When the (100) surface of CrRu3 (Imm2) (6.7 Å film) is calculated with r2SCAN+rVV10 (remark: doubtful), the magnetic moment per atom is 0.3 μB/atom. When orthorhombic Rh<sub>2</sub>Ni (Pmmn, orthorhombic) is calculated with HSE06, the magnetic moment per atom is 0.6 μB/atom.